Simulation summary

Task: estimate the PBEsol+D3(BJ) result for hydrogen bromide phase III (+1.2% isotropic strain within the (001) plane).
Answer: calculated energy gap 4.77 eV

Task: estimate the HSE06+D3(BJ) result for C₁₀H₈BrN₃O₂ [#11].
Answer: calculated energy gap 3.33 eV

Task: estimate the rev-vdW-DF2 result for WSn3S6Se2 [Pm].
Answer: calculated energy gap 0.00 eV

Task: estimate the GGA-PBEsol result for YTiZr6Cu4 [I4mm].
Answer: calculated energy gap 0.00 eV

Task: estimate the r²SCAN result for Cu6CAs2 [P-31m] (at 10 GPa).
Answer: calculated energy gap 0.00 eV

Q: What does r²SCAN give for Li₃Mg [#221] (constrained to the MgGa₃ lattice)?
A: The calculated energy gap is 0.00 eV.

Q: What does LDA give for AuCs₅O₂Te [#123]?
A: The calculated energy gap is 1.00 eV.

Task: estimate the optB86b-vdW result for FeVAs₂ [#26].
Answer: calculated energy gap 0.00 eV